Simulation summary

An O atom (bonded to 3 Ga at 1.85 to 1.96 Å) (the higher in coupling of 2 such) in a-In-Ga-O (cation ratio In:Ga = 1:2) (quenched, defect-free, sample ID 4) was studied in HSE06 on r2SCAN geometries (remark: such values missed their lab check; a learned potential made the glass), where its ¹⁷O quadrupolar coupling constant C_Q equals 5.88 MHz.
Fe_5/AlN(10-10) (clean surface) (most stable flat-lying geometry) was studied in r2SCAN+rVV10, where its minimum Fe–Fe distance within the cluster equals 2.30 angstrom, its d$_{min}$ to surface N equals 1.91 angstrom, its q$_{B}$(cluster) equals 0.32 e, its net Hirshfeld spin moment of the cluster equals 16.2 μ_B and its E$_{adh}$ (vs. isolated cluster at its as-adsorbed geometry, positive if bound) equals 9.81 eV.
Interstitial Fe (Fe$_\text{i}$) in corundum (aluminum oxide) (total spin moment of 1 μB in the -1 charge state and 2 μB in the -2 charge state) was studied in r2SCAN (remark: one charge is never the lowest (negative U); the spin is unsure; a lower electronic state was found; such energies were too low in their lab check), where its vertical optical transition energy for electron ionization at q = -2 equals 2.47 eV and its vertical emission energy for radiative hole capture at charge state -2 equals 4.68 eV.
Within B3LYP-D4/C-PCM with no outer waters, the aqueous species VO(C$_{2}$H$_{4}$NO$_{2}$)(H$_{2}$O)$_{3}$⁺ (distorted octahedral, doublet, ligand bound by 1 amine N and 1 carboxyl O; ligand, in any protonation state: glycinate) is found to have a V–O coordination distance for the bound carboxyl group of 1.951 angstrom, a V–N(amine) distance of 2.104 angstrom, a V–O$_{oxo}$ distance of 1.585 angstrom, a minimum V–O(H2O) bond distance of 2.083 angstrom and a greatest vanadium–oxygen bond length to an aqua ligand of 2.299 angstrom.